compound	system	method	remark	¹⁷O QCC (C_Q) [MHz]
amorphous InGaZnO4 generated with a cooling rate of 270 K/ps	O atom (bonded to 2 In and 1 Ga; to 2 In, 1 Ga and 1 Zn without the defect; 3.18 Å from the defect) at an O vacancy (charge +2; the missing O was bonded to 3 In and 1 Ga; nearest metals In at 2.0 Å, In at 2.2 Å, Ga at 2.8 Å, In at 2.8 Å and In at 3.5 Å)	HSE06 on r2SCAN geometries	such values missed their lab check; a learned potential made the glass; the structure isn't a minimum in HSE06; includes a lasting rearrangement of the glass	5.74